Computed values

DD-PBE0 on HSE06 geometries predicts that the iron-hydrogen pair (Fe_Ga–H_i) in gallium(III) nitride (charge +1, spin 5/2, about C3v symmetry, nucleus: N with 1 H at 1.01 Å and 3 Ga at 1.95 Å, 3.06 Å from the atom with the most spin) has an a_iso(¹⁴N) of 0.30 MHz, a ¹⁴N anisotropic hyperfine constant b (A∥ = a + 2b) of 0.46 MHz, a ¹⁴N NQCC of 1.70 MHz and a spin-up minus spin-down electron count in the atom's Voronoi cell of 0.023 electrons.
LDA on r2SCAN+rVV10 geometries gives a vacuum-separated ZrO2 (001) slab containing 2 cation planes and constructed from the non-centrosymmetric orthorhombic structure (space group Pca2_1) (polar axis along c, F⁻ added to the positive face and F substituted for O on the negative face, 1 of each per 27 Å² cell, face polarity as cut) (remark: not checked against measurements; the film left that phase as it relaxed, and what it became depends on the search) a surface excess energy per unit area, averaged over the top and bottom surfaces and referenced to the crystal and free HF and H2O at 0 K of 0.896 J/m2, an energy measured from bulk monoclinic (P21/c) and reservoirs of free HF and H2O at 0 K of 786.2 meV per cation and an electron potential energy in vacuum outside the positive polar surface minus that outside the negative one of 0.81 eV.
RPBE on r2SCAN geometries gives Sn substituting for Cu in amorphous Cu50Ta50 (site-averaged) (remark: not checked against measurements; a learned potential made the glass; only 2 sites gave a value) a formation energy of the substitutional atom, bulk Sn and Cu references of 0.31 eV.
optB88-vdW//rev-vdW-DF2 gives CH3Cl adsorbed on Al/Ir-terminated IrAl(110) (remark: the same calculation in rev-vdW-DF2 missed its lab check on binding energies) an adsorption free energy in the harmonic approximation at 200 °C and 10 Pa of 0.68 eV, an adsorption free energy in the harmonic approximation at 300 °C and 10 Pa of 0.89 eV and an adsorption free energy in the harmonic approximation at 400 °C and 10 Pa of 1.11 eV.
r2SCAN-D4/SMD//B3LYP-D4 gives acetic acid-induced Hf–O scission in Hf(OH)3-OHf(OH)3 (a cluster mimicking HfO2) in aqueous medium (pathway with the entering group first bound to the metal, at 1 M etchant with 3 more explicit waters) (remark: this method missed its lab check; in ωB97M-V/SMD it lies below a neighboring minimum, so is no barrier from that side; includes the metal's uptake of water; the metal may hold too few waters; forms with a further bridge, which can be much lower, were left out) a Gibbs free energy change from the isolated reactants to the second transition state (hydrogen transfer) at 25 °C of -110.1 kJ mol⁻¹.
optB88-vdW//rev-vdW-DF2 gives CH3F(ads) → CH3(ads) + F(ads) on Si-terminated RhSi(011) (MnP type, axes b < a < c) (remark: not checked against measurements) a reaction energy for separately adsorbed reactants and products of -2.64 eV.
r2SCAN+rVV10//rev-vdW-DF2 gives the bond scission of adsorbed SiH2Cl that gives SiHCl* and H* on ruthenium (0001) (remark: not checked against measurements) a reaction energy for separately adsorbed reactants and products of -0.18 eV.
r2SCAN molecular dynamics gives one impact of a neutral 25 eV Ar atom on rearranged form of amorphous SiO2 with F (incident along the normal, aimed at a point 0.1 Å from the middle of the widest gap between the top atoms, on a line that passes 1.84 Å from F 0.5 Å below the top and 1.56 Å from O 1.2 Å below the top, slab at 0 K, at the moment of the greatest force on the projectile) (remark: one trajectory, not a mean; a learned potential made the glass) a total force on the impinging particle of 20.0 eV/Å, a separation between the projectile and its nearest O neighbour of 1.73 Å and a projectile position along the inward surface normal, with the highest host atom as zero of 2.69 Å.
optB88-vdW//rev-vdW-DF2 predicts that SiClI3 adsorbed on Si-terminated ZrSi2(021) (axes c < a < b) (remark: the same calculation in rev-vdW-DF2 missed its lab check on binding energies; some starts fell apart, so it may be short-lived) has an adsorption free energy in the harmonic approximation at 200 °C and 10 Pa of 0.33 eV, an adsorption free energy in the harmonic approximation at 300 °C and 10 Pa of 0.58 eV and an adsorption free energy in the harmonic approximation at 400 °C and 10 Pa of 0.83 eV.
r2SCAN-D4//ωB97X-D3(BJ) predicts that the gas-phase dissociative ionization e⁻ + NEtMe2 → (CH3)2NCHCH3 + H⁺ + 2 e⁻ (parent molecule: ethyldimethylamine) has a thermochemical onset at 0 K of 17.24 eV.
r2SCAN + transition-state theory with a kT/h prefactor gives a Ge dangling bond (backed by two Ge and one O) near the interface of GeO2 on Ge(001) (0.9 Å into the Ge from interface 1, total charge +1, reaction: Ge-H + H in a bond of the channel → bare Ge + H2) (remark: one path at one site in one model; more than one step, with one saddle converged; not checked against measurements) a decadic logarithm of the forward rate constant in 1/s, corrected for zero-point energy, at 125 °C of -1.9, a decadic logarithm of the forward rate constant in 1/s, corrected for zero-point energy, at 400 °C of 4.4, a log10 of the reverse-reaction rate per second with zero-point vibrational energy correction, 125 °C of -1.1 and a log10 of the reverse-reaction rate per second with zero-point vibrational energy correction, 400 °C of 4.8.
LDA predicts that anatase-type TiO2 containing 1 oxygen vacancy and 1 Ti-site Be for every 8 formula units (lowest in energy of the arrangements tried, cell shape and volume relaxed, space group P1, parent anatase cell axes with a ≤ b) (remark: the same calculation in PBEsol on the r2SCAN+rVV10 structure missed its lab check) has a high-frequency dielectric constant along a of 5.90, an ion-clamped dielectric constant along b of 5.34 and an ε^∞_cc of 5.52.